Calculations on a neutral Li vacancy in LiGdSe2 (space group R-3m) (28-atom cell) with r2SCAN+D4 yield a total magnetization of the cell of 48.07 μB and a maximum local spin moment of 6.980 μB.
Calculations on a neutral vacancy on the As sublattice (V_As) (next to 1 Al and 3 In) in trigonal In2AlPAs2 (space group P3m1, no. 156) (supercell of 24 atoms) with AM05 (remark: doubtful: the moment doesn't fit the electron count, so bands are partly filled on this k-mesh) yield a total magnetization of the cell of 0.553 μB and a maximum local spin moment of 0.055 μB.
Calculations on In replacing Cd (In_Cd) (site 6 of 8) in monoclinic Cd8Se3Te5 (space group Pm, no. 6) (doped with 6.25% indium) with r2SCAN (remark: doubtful: the moment doesn't fit the electron count, so bands are partly filled on this k-mesh) yield a total magnetization of the cell of 0.672 μB and a maximum local spin moment of 0.138 μB.
With rVV10, we obtain for Se substituting for I (site 3 of 6) in 6H-PbI2 (space group P3m1) (1 in 24) a total magnetization of the cell of 1 μB and a maximum local spin moment of 0.299 μB.
With r2SCAN, we obtain for Sb replacing Ti (Sb_Ti) in cubic strontium titanate (space group Pm-3m, no. 221) (on 1 of 7 sublattice sites) (remark: doubtful: the moment doesn't fit the electron count, so bands are partly filled on this k-mesh) a total magnetization of the cell of 0.777 μB and a maximum local spin moment of 0.130 μB.
With PBEsol, we obtain for a neutral vacancy on the Zr sublattice (V_Zr) in beta-Zr2N2S (supercell of 40 atoms) (remark: doubtful) a total magnetization of the cell of 1.922 μB.
With r2SCAN+D3(BJ), we obtain for In replacing Sn (In_Sn) in trigonal zirconium tin sulfide (ZrSnS4) (space group P3m1, no. 156) (on 1 of 4 sublattice sites) (remark: doubtful: the moment doesn't fit the electron count, so bands are partly filled on this k-mesh) a total magnetization of the cell of 0.637 μB and a maximum local spin moment of 0.072 μB.
Calculations on a neutral interstitial Cu atom (Cu_i) in orthorhombic hafnium zirconium oxide (Hf3ZrO8) (space group Pmm2, no. 25) (supercell of 24 atoms) with PBEsol (remark: doubtful: the moment doesn't fit the electron count, so bands are partly filled on this k-mesh) yield a total magnetization of the cell of 0.622 μB and a maximum local spin moment of 0.145 μB.
With PBE, we obtain for a neutral vacancy on the Si sublattice (V_Si) (site 1 of 2) in tetragonal HfZrSi2O8 (space group I-4m2, no. 119) (supercell of 36 atoms) a total magnetization of the cell of 4 μB and a maximum local spin moment of 0.699 μB.
With PBE+D3(BJ), we obtain for a neutral Se self-interstitial (Se_i) in 2H-molybdenum diselenide (supercell of 24 atoms) (remark: doubtful) a total magnetization of the cell of 0.138 μB and a maximum local spin moment of 0.030 μB.
Calculations on In replacing Ge (In_Ge) (4-fold site) in rhombohedral Sn3Ge3N8 (space group R-3m, no. 166) (on 1 of 6 sublattice sites) with r2SCAN (remark: doubtful) yield a total magnetization of the cell of 0.990 μB.
Calculations on N replacing O (N_O) (site 2 of 5) in monoclinic cadmium zinc oxide (Cd2Zn3O5) (space group Cm, no. 8) (on 1 of 15 sublattice sites) with PBE yield a total magnetization of the cell of 1.026 μB and a maximum local spin moment of 0.413 μB.
Calculations on a neutral vacancy on the Ni sublattice (V_Ni) (site 2 of 2) in rhombohedral nickel manganese oxide (Ni6MnO8) (space group R-3m, no. 166) (supercell of 30 atoms) with PBEsol+U (remark: doubtful) yield a total magnetization of the cell of 6 μB.
Calculations on a neutral Ge vacancy (site 1 of 2) in GeSi2N4 (space group Pm) (28-atom cell) with PBEsol yield a total magnetization of the cell of 4 μB.
With PBE+D3(BJ), we obtain for Sb substituting for Se in 1T-HfSe2 (space group P-3m1) (1 in 18) (remark: doubtful) a total magnetization of the cell of 0.163 μB and a maximum local spin moment of 0.033 μB.
Calculations on Sn replacing Sb (Sn_Sb) in cubic In4SbAs3 (space group P-43m, no. 215) (on 1 of 4 sublattice sites) with PBE (remark: doubtful) yield a total magnetization of the cell of 0.473 μB and a maximum local spin moment of 0.056 μB.
With PBEsol, we obtain for Si replacing P (Si_P) in orthorhombic sodium tin phosphide (NaSnP) (space group Cmc21, no. 36) (biaxially strained by +1% in the ordered crystal's own (10-10) plane, 1 out of 8) (remark: doubtful) a total magnetization of the cell of 0.005 μB and a maximum local spin moment of 0.000 μB.
With PBEsol, we obtain for S replacing Cl (S_Cl) in monoclinic H12CrN4Cl2I (space group C2/m, no. 12) (on 1 of 4 sublattice sites) a total magnetization of the cell of 4.995 μB and a maximum local spin moment of 2.840 μB.
Calculations on a neutral Ni antisite on the Sb site (Ni_Sb) in half-Heusler YNiSb (supercell of 24 atoms) with PBEsol (remark: doubtful) yield a total magnetization of the cell of 0.083 μB and a maximum local spin moment of 0.043 μB.
With r2SCAN, we obtain for Si replacing Al (Si_Al) (site 8 of 8) in monoclinic Al8Se7S (space group Cm, no. 8) (on 1 of 16 sublattice sites) (remark: doubtful: the moment doesn't fit the electron count, so bands are partly filled on this k-mesh) a total magnetization of the cell of 0.872 μB and a maximum local spin moment of 0.058 μB.
With r2SCAN, we obtain for Sn replacing Al (Sn_Al) in trigonal iron aluminum fluoride (FeAl2F9) (space group P-3m1, no. 164) (doped with 16.7% tin) a total magnetization of the cell of 14 μB and a maximum local spin moment of 4.164 μB.
Calculations on Hg substituting for In (site 1 of 2) in InGaP2 (space group R3m) (1 in 8) with RPBE (remark: doubtful: the moment doesn't fit the electron count, so bands are partly filled on this k-mesh) yield a total magnetization of the cell of 0.554 μB and a maximum local spin moment of 0.050 μB.
Calculations on N replacing C (N_C) (6-fold site) in rhombohedral scandium carbide (Sc4C3) (space group R-3m, no. 166) (doped with 16.7% nitrogen) with PBEsol (remark: doubtful: the moment doesn't fit the electron count, so bands are partly filled on this k-mesh) yield a total magnetization of the cell of 0.625 μB and a maximum local spin moment of 0.179 μB.
Calculations on a neutral vacancy on the As sublattice (V_As) (site 3 of 4) in rhombohedral In2Al3As4Sb (space group R3m, no. 160) (supercell of 30 atoms) with PBEsol (remark: doubtful: the moment doesn't fit the electron count, so bands are partly filled on this k-mesh) yield a total magnetization of the cell of 0.616 μB and a maximum local spin moment of 0.060 μB.